When a freestanding (-111)-oriented monoclinic Hf0.5Zr0.5O2 (P21/c) thin film with a thickness of 6 cation layers (Hf and Zr in alternate planes, bare, doped with 2 Y for Hf and 1 O vacancy per 44 Å² cell, dopants in the outermost cation layer) is calculated with LDA on r2SCAN+rVV10 geometries (remark: the same calculation in r2SCAN+rVV10 missed its lab check), the dopant segregation energy E_seg referenced to the film's middle layers (negative when segregation is favoured) is -1.073 eV per Y. We ran r2SCAN+rVV10 on a free-standing (0001) film of 7 cation layers cut from α (corundum, R-3c) Al2O3 (indexed on a 4.8 × 4.8 × 13.0 Å cell, 2×2 cell, bare, doped with 1 Y for Al per 78 Å² cell, dopants in the second cation layer) (remark: this method missed its lab check) and found that its dopant segregation energy E_seg referenced to the film's middle layers (negative when segregation is favoured) is -0.142 eV per Y. We ran r2SCAN+rVV10 on a free-standing (001) film of 6 cation layers cut from polar orthorhombic (Pca21) HfO2 (polar axis c, 1×2 cell, with 2 × (OH⁻ added on the positive face and H⁺ added on the negative face), doped with 1 Y for Hf and 1 interstitial H per 52 Å² cell, dopants in the outermost cation layer at the polarization's negative face) (remark: this method missed its lab check; includes a lasting rearrangement of the host with the dopants in the middle) and found that its dopant segregation energy E_seg referenced to the film's middle layers (negative when segregation is favoured) is -1.802 eV per Y.